formula	symmetry	theory	result	experimental value
CaMgO2	Pmmn	r²SCAN	calculated density 3.46 g cm⁻³; energy above the lowest-energy combination of other phases 95 meV atom⁻¹; crystal binding energy relative to isolated atoms 5.37 eV/atom	-
Cd1 Mg2 S3	Fdd2	r2SCAN+rVV10	calculated density 3.06 g cm⁻³; energy above the lowest-energy combination of other phases 39 meV atom⁻¹; crystal binding energy relative to isolated atoms 3.72 eV/atom	-
Li2MgSi	P-43m	r²SCAN	calculated density 1.72 g cm⁻³; energy above the lowest-energy combination of other phases 7 meV atom⁻¹; crystal binding energy relative to isolated atoms 2.66 eV/atom	-
O22 V9	P1̄	r2SCAN+U	calculated density 3.53 g cm⁻³	-
ordered CdSe₀.₈S₀.₂	P3m1	r2SCAN+rVV10	calculated density 5.45 g cm⁻³; energy above the lowest-energy combination of other phases 5 meV atom⁻¹; crystal binding energy relative to isolated atoms 2.79 eV/atom	-
Au2 Sc1	I4/mmm	r²SCAN	calculated density 13.28 g cm⁻³; energy above the lowest-energy combination of other phases -94 meV atom⁻¹; crystal binding energy relative to isolated atoms 4.47 eV/atom; density of states at the Fermi level 0.34 per eV per atom	-
Cu5 Mg1 O8	I4̄m2	r2SCAN+U	calculated density 5.54 g cm⁻³; energy above the lowest-energy combination of other phases 95 meV atom⁻¹	-
O1 Sb3 Zr5	P6₃/mcm	r²SCAN	calculated density 7.87 g cm⁻³; energy above the lowest-energy combination of other phases 83 meV atom⁻¹; crystal binding energy relative to isolated atoms 5.55 eV/atom; density of states at the Fermi level 0.41 per eV per atom	-
Tc2 Ti1 W1	Fm3̄m	r²SCAN	calculated density 11.91 g cm⁻³; energy above the lowest-energy combination of other phases -130 meV atom⁻¹; crystal binding energy relative to isolated atoms 6.75 eV/atom; density of states at the Fermi level 0.26 per eV per atom	-
Mg2 Sc3 Tc1	Cmmm	r²SCAN	calculated density 3.67 g cm⁻³; energy above the lowest-energy combination of other phases -9 meV atom⁻¹; crystal binding energy relative to isolated atoms 3.79 eV/atom; density of states at the Fermi level 0.76 per eV per atom	-
As1 Sb1 Zn1	R3m	rev-vdW-DF2	calculated density 6.50 g cm⁻³; energy above the lowest-energy combination of other phases 215 meV atom⁻¹; density of states at the Fermi level 0.36 per eV per atom	-
Co2 Ge3 O8	Pmn2₁	r²SCAN	calculated density 5.77 g cm⁻³; energy above the lowest-energy combination of other phases 31 meV atom⁻¹; crystal binding energy relative to isolated atoms 4.97 eV/atom	Co2 Ge3 O8 (ordered spinel, P4332): density 5.51 g/cm³ (X-ray density)